{"compound": "hexagonal MoP (10-10)/cubic Rb2PbCl6 (100)", "method": "r2SCAN+rVV10", "remark": "this method failed a lab check: work of separation", "interface separation energy [J/m2]": 0.22}